DFT results

Q: What does r2SCAN give for Sc2IrIn in P4/mmm?
A: The ε2^inter(0.5 eV) is 19, the ε2^inter(0.75 eV) is 20, the ε2^inter(1 eV) is 25, the ε2^inter(1.25 eV) is 27, the ε2^inter(1.5 eV) is 28 and the ε2^inter(2 eV) is 19.

Q: What does r2SCAN give for Mg2HfNb3N6 in C2/m?
A: The ε2^inter(0.5 eV) is 9.0, the ε2^inter(0.75 eV) is 33, the ε2^inter(1 eV) is 25, the ε2^inter(1.25 eV) is 22, the ε2^inter(1.5 eV) is 19 and the ε2^inter(2 eV) is 8.4.

Q: What does r2SCAN give for LaYRh2B2N2 in P4mm?
A: The ε2^inter(0.5 eV) is 9.5, the ε2^inter(0.75 eV) is 12, the ε2^inter(1 eV) is 5.3, the ε2^inter(1.25 eV) is 6.4, the ε2^inter(1.5 eV) is 9.6 and the ε2^inter(2 eV) is 12.

Q: What does r2SCAN give for CaAg5Al7 in Imm2?
A: The ε2^inter(3 eV) is 16 and the ε2^inter(5 eV) is 3.6.